| Crystal | System | Theory | Remark | H_rel (298 K, separated reactants as zero) [kJ/mol] |
|---|---|---|---|---|
| product complex of the gas-phase ligand exchange Mo((CH3)3CN)2(N(CH3)2)2 + AlH3 → MoH((CH3)3CN)2(N(CH3)2) + AlH2(N(CH3)2) | spin singlet | PW6B95-D3(BJ)//ωB97X-D3(BJ) | not checked against measurements | -208.9 |
| the reactant complex of the gas-phase abstraction Si(CH3)3(N(CH3)2) + Cl → Si(CH2)(CH3)2(N(CH3)2) + HCl | doublet | PW6B95-D3(BJ)//ωB97X-D3(BJ) | not checked against measurements | -106.3 |
| prereaction complex for the ligand exchange TiH₃Br(g) + BH₃(g) → TiH₄(g) + BH₂Br(g) | spin singlet | r²SCAN-D4//ωB97X-D3(BJ) | not checked against measurements | -259.9 |
| reactant complex of the gas-phase protolysis Cu(dmap)2 + N2H4 → Cu(NH2NH)(dmap) + Hdmap | doublet; Hdmap: 1-dimethylamino-2-propanol, dmap: 1-dimethylamino-2-propoxide | r²SCAN-D4//ωB97X-D3(BJ) | not checked against measurements | -44.6 |
| reactant complex of the gas-phase abstraction MoHCp(CO)3 + Cl → MoCp(CO)3 + HCl | doublet spin state | ωB97M-V//ωB97X-D3(BJ) | not checked against measurements | -104.3 |
| an intermediate of the gas-phase ligand exchange ZrF4 + Al(N(CH3)2)3 → Zr(N(CH3)2)F3 + Al(N(CH3)2)2F | singlet, with both the old and the new bonds | PBE0-D3(BJ)//ωB97X-D3(BJ) | not checked against measurements | -197.6 |
| exit-channel complex of the gas-phase SnH₂(CH₃)₂ + AlH₃ → SnH₃(CH₃) + AlH₂(CH₃) ligand exchange | spin singlet | PBE0-D3(BJ)//ωB97X-D3(BJ) | not checked against measurements | -59.0 |
| prereaction complex for the ligand exchange HfH₂(CH₃O)₂(g) + AlH₃(g) → HfH₃(CH₃O)(g) + AlH₂(CH₃O)(g) | spin singlet | PBE0-D3(BJ)//ωB97X-D3(BJ) | not checked against measurements | -158.4 |
| reactant complex of the gas-phase ligand exchange Ti(CH3)Cl3 + Al(N(CH3)2)3 → Ti(N(CH3)2)(CH3)Cl2 + Al(N(CH3)2)2Cl | spin singlet | r²SCAN-D4//ωB97X-D3(BJ) | not checked against measurements | -80.7 |
| intermediate in the gas-phase ligand-exchange reaction TiHI₃ + BH₃ → TiH₂I₂ + BH₂I | singlet, with both the reactant and the product bonds | PBE0-D3(BJ)//ωB97X-D3(BJ) | not checked against measurements | -120.1 |
| pre-reaction complex of the gas-phase oxidative addition RuCl₄ + N₂H₄ → Ru(NH₂)₂Cl₄ | spin singlet | ωB97M-V//ωB97X-D3(BJ) | not checked against measurements; a ground state's spin is unsure; spin-contaminated | -125.7 |
| reactant complex of the gas-phase oxidative addition Rh(C2H4)(acac) + HF → RhH(C2H4)(acac)F | singlet; acac: acetylacetonate | ωB97M-V//ωB97X-D3(BJ) | not checked against measurements | -57.6 |
| product complex of the gas-phase protolysis TaCp(CO)4 + CH3OH → Ta(CH3O)(CO)4 + CpH | spin singlet | PW6B95-D3(BJ)//ωB97X-D3(BJ) | not checked against measurements | 89.3 |
| product complex for the gas-phase abstraction reaction MoF₆ + GeH₃ → MoF₅ + GeH₃F | doublet spin state | PW6B95-D3(BJ)//ωB97X-D3(BJ) | not checked against measurements | -243.1 |
| intermediate of the gas-phase ligand exchange Sc(MeCp)3 + Al(CH3)3 → Sc(MeCp)2(CH3) + Al(MeCp)(CH3)2 | singlet, with both the reactant and the product bonds | ωB97M-V//ωB97X-D3(BJ) | not checked against measurements | -47.0 |
| the product complex of the gas-phase abstraction Cu(P(CH3)3)(acac) + O → Cu(P(CH2)(CH3)2)(acac) + OH | triplet; acac: acetylacetonate | PW6B95-D3(BJ)//ωB97X-D3(BJ) | not checked against measurements | -200.1 |
| intermediate of the gas-phase ligand exchange Cu(dmap)2 + AlH(CH3)2 → CuH(dmap) + Al(dmap)(CH3)2 | doublet, with both the old and the new bonds; dmap: 1-dimethylamino-2-propoxide | PW6B95-D3(BJ)//ωB97X-D3(BJ) | not checked against measurements | -177.8 |
| RC for gas-phase oxidative addition of CH₄ at Rh(Me-amd)(CO) (→ RhH(Me-amd)(CH₃)(CO)) | singlet; Me-amd: N,N'-dimethylacetamidinate | PW6B95-D3(BJ)//ωB97X-D3(BJ) | not checked against measurements | -49.8 |
| prereaction complex for the ligand exchange SiBr₂(CH₃)₂(g) + Al(CH₃)₃(g) → SiBr(CH₃)₃(g) + Al(CH₃)₂Br(g) | spin singlet | r²SCAN-D4//ωB97X-D3(BJ) | not checked against measurements | -30.1 |
| intermediate in the gas-phase ligand-exchange reaction GaH(C₂H₅)₂ + BH₃ → GaH₂(C₂H₅) + BH₂CH₂CH₃ | singlet, with both the reactant and the product bonds | PBE0-D3(BJ)//ωB97X-D3(BJ) | not checked against measurements | -130.7 |
| the reactant complex of the gas-phase protolysis CoCl2 + CH3OH → Co(CH3O)Cl + HCl | quartet | PBE0-D3(BJ)//ωB97X-D3(BJ) | not checked against measurements | -87.8 |
| the reactant complex of the gas-phase silylation Cu(dmap)2 + SiHCl3 → Cu(SiCl3)(dmap) + Hdmap | doublet; Hdmap: 1-dimethylamino-2-propanol, dmap: 1-dimethylamino-2-propoxide | r²SCAN-D4//ωB97X-D3(BJ) | not checked against measurements | -21.8 |
| product complex of the gas-phase protolysis Ir(Me-amd)(CO)2 + HI → IrI(CO)2 + HMe-amd | singlet; HMe-amd: N,N'-dimethylacetamidine, Me-amd: N,N'-dimethylacetamidinate | ωB97M-V//ωB97X-D3(BJ) | not checked against measurements | -157.1 |
| prereaction complex for the ligand exchange SnCl₂(g) + SiH₂I₂(g) → SnClI(g) + SiH₂ClI(g) | spin singlet | ωB97M-V//ωB97X-D3(BJ) | not checked against measurements | -31.9 |